Calculations on the vacancy-Si pair (v_Ge–Si_Ge) in argutite (GeO2) (charge -3, spin 1/2, about C1 symmetry, nucleus: Ge with 6 O at 1.74 to 1.95 Å, 1.93 Å from the atom with the most spin) with r2SCAN on HSE06 geometries yield an e²qQ/h of ⁷³Ge of 38.7 MHz and a net unpaired spin inside the atomic Voronoi polyhedron of -0.007 electrons.
Calculations on a freestanding (001)-oriented HfO2 thin film 4 cation layers thick, cut from the ferroelectric orthorhombic Pca2_1 phase (polar axis: c, supercell: 1×2, negative-to-positive face transfer: 1 O²⁻ per 52 Å²) with r2SCAN+rVV10 (remark: not checked against measurements; it may have no barrier to the lower form; only metastable) yield a film-center polar displacement along the bulk polar direction divided by the bulk polar displacement of 115 %, a magnitude of the in-plane cation–anion polar displacement at the film center of 0.025 Å and a mid-film polar displacement δ_z (cations relative to anions, z toward the positive face) of 0.330 Å.
Calculations on Co on Si's site near the interface of pseudomorphic Si0.75Ge0.25 on Si(001) (in Si0.75Ge0.25, 2.1 Å from interface 1, bonded to 4 Si atoms) with HISS (remark: one site in one model) yield a 0/-1 CTL relative to the Si0.75Ge0.25 VBM of 0.41 eV and a -1/-2 CTL relative to the Si0.75Ge0.25 VBM of 0.80 eV.
With LAK on r2SCAN geometries, we obtain for an O atom (neighbours Ga at 1.85 Å (which has 3 O), Ga at 1.92 Å (4 O), Ga at 2.05 Å (5 O); 2.36 Å from the defect) at an O vacancy holding one H (charge +1; as H on metal; the missing O was bonded to 3 Ga; nearest metals Ga at 1.7 Å, Ga at 2.1 Å, Ga at 2.2 Å, Ga at 3.4 Å and Ga at 3.6 Å) in amorphous In-Ga oxide (In:Ga = 1:5) (remark: such values missed their lab check; a learned potential made the glass; the structure isn't a minimum in HSE06) a C_Q (e²qQ/h) of ¹⁷O of 6.33 MHz and a quadrupole asymmetry parameter η of 0.71.
Calculations on a Zn atom (in C2H5Zn; bonded to C, and to 3 Co of the surface) of the adsorbed product of the step ZnEt2 → ZnEt* + Et* on uncovered (0001) face of cobalt (areal coverage of 1.19 per square nanometer) with PBEsol ΔSCF on r2SCAN+rVV10 geometries (remark: not checked against measurements; the product may have lower forms) yield a work-function-corrected Zn 2p3/2 core-level shift relative to Zn bonded to 2 C in gaseous ZnEt2 (adsorbate-free surface Φ added) of -2.17 eV.
Calculations on a Ga atom (neighbours O at 1.87, 1.89, 1.92, 1.94 and 2.02 Å; nearest metal Ga at 3.05 Å; 2.59 Å from the defect) at interstitial H (charge +1; as a hydroxyl; nearest metals Ga at 2.4 Å, Ga at 2.6 Å, Ga at 2.6 Å, In at 2.6 Å and In at 2.9 Å) in amorphous oxide with a metal composition of In:Ga:Zn = 3:2:1 with r²SCAN (remark: not checked against measurements; a learned potential made the glass; without the cell's charged background, about 0.2 eV higher per unit of positive charge; with the core hole its sign may differ) yield an initial-state Ga 1s binding energy relative to the average for gallium in the defect-free film of 0.30 eV and a ΔE_B(Ga 1s, initial state) with respect to the same site in the defect-free cell of 0.34 eV.
Calculations on polar orthorhombic (Pca21) Hf0.5Zr0.5O2 with Er on 6.25% of the cation sites and compensating vacancies on 1.56% of the O sites ((001) film at -2% biaxial strain, one quasi-random Hf15Zr15Er2O63 cell, uniform polarization reversal with the polar and spacer layers swapping roles) with GGA-PBEsol (remark: not checked against measurements) yield a ferroelectric switching barrier of 48.7 meV per formula unit, a ΔE between final and initial polarization states, E_final − E_initial, with dopants kept on their original sites of 21.9 meV per formula unit and a P_s along c (ΔP/2) of 54.7 μC/cm2.
With HSE, we obtain for the La-C pair (La_Al–C_O) in alpha-Al2O3 (R-3c, No. 167) (charge +1, spin 1/2, about C1 symmetry, nucleus: La with 9 O at 2.16 to 2.99 Å and 1 C at 2.38 Å, part of the defect, 2.38 Å from the atom with the most spin) (remark: this charge is never the stable one) a net unpaired spin inside the atomic Voronoi polyhedron of 0.013 electrons, a p-projected spin magnetization within the atom's PAW sphere of 0.003 electrons, a d-orbital spin population in the atom's PAW sphere of -0.001 electrons and a f-orbital spin population in the atom's PAW sphere of 0.007 electrons.
Calculations on the product complex of the gas-phase protolysis Rh(EtCp)(chd) + HBr → Rh(chd)Br + EtCpH (singlet; EtCpH: 1-ethylcyclopentadiene, chd: 1,3-cyclohexadiene) with ωB97X-D3(BJ) yield a rhodium–carbon distance for the bond that the reaction cleaves of 2.14 Å, a MBO(Rh–C) for the bond broken during the reaction of 1.99, a hydrogen–bromine distance for the bond that the reaction cleaves of 2.59 Å, a MBO(H–Br) for the bond broken during the reaction of 0.00, a Rh-Br internuclear distance for the bond formed in going from reactants to products of 2.53 Å and a MBO(Rh–Br) for the bond formed during the reaction of 0.71.
Calculations on a substitutional Ce impurity at the Pb site in macedonite (lead titanium oxide) (atoms exchanged with reservoirs of the pure elements) with r2SCAN with HSE06 band edges (remark: not checked against measurements) yield a formation energy ΔE_f with the Fermi level at the center of the bandgap of -6.00 eV and a lowest-formation-energy charge state at midgap of 1 e.
With HISS, we obtain for the vacancy-P pair (v_N–P_N) in wurtzite GaN (M_tot = 0 μ_B at q = +1, M_tot = 1 μ_B at q = 0, metastable state at q = +1) (remark: from an extrapolated curve; such barriers missed their lab check, and real ones can be far lower) an electron capture barrier E_b (classical, CCD, initial charge state q = +1) of 0.00 eV.
With r2SCAN ΔSCF, we obtain for an O atom (of a hydroxyl; neighbours Zn at 1.99 Å (which has 5 O), In at 2.12 Å (5 O); H at 0.984 Å; 0.98 Å from the defect) at interstitial H (charge -1; as a hydroxyl; nearest metals Zn at 2.4 Å, Ga at 2.6 Å, In at 2.7 Å, In at 2.8 Å and Ga at 3.0 Å) in amorphous In-Ga-Zn oxide (In:Ga:Zn = 2:3:1) (remark: a learned potential made the glass; it may ionize in a larger cell; metals trap two of the electrons, and in HSE06 such forms are almost never as stable as charge +1; without the cell's charged background, about 0.2 eV higher per unit of positive charge) a XPS chemical shift ΔE_b of the O 1s level relative to its mean in the defect-free film of 0.67 eV.